DFT results

Ta9Ir (C2/m) (+1% uniaxial strain along [010]) was studied in r2SCAN, where its volume equals 18 Å^3/atom.

Within HSE06, ZnTa2O6 (P42/mnm) (+1% biaxial strain in the (100) plane) is found to have a calculated Eg (direct) of 4.410 eV and a median energy of optical transitions of 8.605 eV. Experiment gives unstrained ZnTa2O6 (Pbcn) a band gap of 4.36 eV.

TiMnCl6 (R-3, rhombohedral) was studied in PBEsol, where its formation energy equals -1.4 eV per atom.

Within PBEsol, Cd3SnSeTe3 (Amm2, orthorhombic) (+1.5% [100]/[010] shear strain) is found to have a density of states within about 0.2 eV of the Fermi energy of 0.129 states/eV per atom, an energy relative to the unstrained structure of 0.255 meV atom⁻¹ and a shear stress of 0.150 GPa.